Simulation summary

Task: estimate the r2SCAN+rVV10 result for Zr(NEtMe)4 adsorbed on bare Cu(111) (coverage 0.67 per nm², intact).
Answer: shortest bond from adsorbate Zr to surface Cu 3.08 Å, shortest bond from adsorbate N to surface Cu 2.17 Å, largest change in Zr-N bond length on adsorption 0.107 Å, largest change in C-N bond length on adsorption 0.024 Å and largest change in C-H bond length on adsorption -0.011 Å